Simulation summary

| formula | symmetry | case | theory | remark | result |
|---|---|---|---|---|---|
| Ru2Al3 | I4/mmm | Mg on Ru's site, rich limits set by the pure elements or spontaneous vacancies, ignoring other compounds | optB86b-vdW on r2SCAN geometries | not checked against measurements | solution energy (Ru-rich, Mg from bulk Mg) 1.93 eV; solution energy (Al-rich, Mg from bulk Mg) 0.26 eV |
| niobium trialuminide (NbAl3) | I4/mmm, no. 139 | D0₂₂, [101] uniaxial-stress tension (transverse and shear stresses zero) | RPBE | the same calculation in r2SCAN missed its lab check | ideal tensile strength (first peak of the true stress) 19.3 GPa |
| bare (10-10) face of GaN | - | surface N atom (bonded to 3 Ga, and to C of the adsorbate; level with the adsorbate-free surface's top heavy atom) beside intact adsorbed C2H4, surface coverage 1.01 nm⁻² | r2SCAN+rVV10 | - | shortest bond length N-Ga 1.91 Å; longest bond length N-Ga 2.02 Å; bond length N-C (to the adsorbate) 1.52 Å |
| bare Si(001)-2×1 | - | band of the bend of SiH bonded to C and two Si (mixed with the C-Si stretch of SiH bonded to C and two Cl; skeletal bend at C bonded to four Si; the higher in wavenumber of 2 such; one mode per cell) at the reacting site after the step SiH2Cl2(g) → SiHCl2* + H* (at the two atoms of one dimer (bare Si and bare C)), 2.4 nm² per periodic cell | r2SCAN+rVV10 | not checked against measurements; the product may have lower forms | infrared intensity (per cell, field normal to the surface) 5.0 km/mol |
| 4H-carborundum | - | Ga–P defect pair (GaSi–PSi), 4H polytype, charge 0, Cs symmetry, atom: the defect's P, with 4 C as neighbours | DFT-r2SCAN | - | on-site force constant (stiffest axis, with all other atoms held) 32.9 eV/Å²; on-site force constant (middle axis, with all other atoms held) 30.1 eV/Å²; on-site force constant (softest axis, with all other atoms held) 29.6 eV/Å² |
| HfO2:Er (Pca2₁, 6.25% cation-site substitution, 1.56% of O sites vacant for charge balance) | - | in-plane lattice fixed to the polar phase's (001) plane at +2% biaxial strain, most stable orientation of this phase, one Hf30Er2O63 special quasirandom structure | HSE06 on r2SCAN+rVV10 geometries | not checked against measurements; 4f levels left out | computed band gap (counting any defect levels) 5.00 eV |
| diamond-cubic Ge | Fd-3m | Cu on Ge's site, at the measured lattice, charge -1, spin 1, about C3v symmetry, nucleus: Cu with 4 Ge at 2.31 to 2.35 Å, part of the defect and with the most spin | DFT-HSE06 | transition-metal guests' couplings missed their lab check; the ground state is unsure; probably depends on the cell's size; sensitive to the k-mesh; much of the isotropic part may be the PAW potential's error; rough, as it's sensitive to the k-mesh; the orbital term is left out, and may be large | isotropic ⁶³Cu hyperfine coupling a -41.4 MHz |
| beta-Si3N4 | P63/m | Ir on Si's site, charge +1, no free-carrier scattering, averaged over directions | PBEsol (partly with r2SCAN force constants) + T-matrix and Boltzmann transport | the same calculation in r2SCAN missed its lab check on dopants that give free carriers; the defect's scattering is probably a little low; this method makes the pure crystal's conductivity far too high | lattice thermal conductivity at 300 K (1e17 defects/cm³) 162 W/(m K); lattice thermal conductivity at 300 K (1e18 defects/cm³) 151 W/(m K); lattice thermal conductivity at 300 K (1e19 defects/cm³) 110 W/(m K); lattice thermal conductivity at 300 K (1e20 defects/cm³) 45.2 W/(m K) |